Calculated properties

TbCuGe (P63mc) was studied in DFT (r2SCAN), where its small-sphere absorption in water over the 400–700 nm range equals 20 μm²/μm³ and its small-sphere absorption in water over the 700–1350 nm range equals 3.3 μm²/μm³. Within DFT (r2SCAN), Au6Ga2Sb (C2/m) is found to have a small-sphere absorption in water over the 400–700 nm range of 13 μm²/μm³ and a small-sphere absorption in water over the 700–1350 nm range of 2.3 μm²/μm³. Ta2RhAu (P4/mmm) was studied in DFT (r2SCAN), where its small-sphere absorption in water over the 400–700 nm range equals 15 μm²/μm³ and its small-sphere absorption in water over the 700–1350 nm range equals 4.7 μm²/μm³. Mg5Ga (Cmmm) was studied in DFT (r2SCAN), where its small-sphere absorption in water over the 400–700 nm range equals 6.1 μm²/μm³ and its small-sphere absorption in water over the 700–1350 nm range equals 1.5 μm²/μm³. LaGa2Al2 (I4/mmm) was studied in DFT (r2SCAN), where its small-sphere absorption in water over the 400–700 nm range equals 12 μm²/μm³ and its small-sphere absorption in water over the 700–1350 nm range equals 4.1 μm²/μm³. Within DFT (r2SCAN), Ti3Fe2In (P4/mmm) is found to have a small-sphere absorption in water over the 400–700 nm range of 12 μm²/μm³ and a small-sphere absorption in water over the 700–1350 nm range of 4.7 μm²/μm³. Within r2SCAN+rVV10, La5GeBi4 (I4/m) is found to have a small-sphere absorption in water over the 400–700 nm range of 13 μm²/μm³ and a small-sphere absorption in water over the 700–1350 nm range of 8.5 μm²/μm³. Within r2SCAN+rVV10, AgBiSn2Se4 (P2/m) is found to have a small-sphere absorption in water over the 400–700 nm range of 12 μm²/μm³ and a small-sphere absorption in water over the 700–1350 nm range of 2.7 μm²/μm³.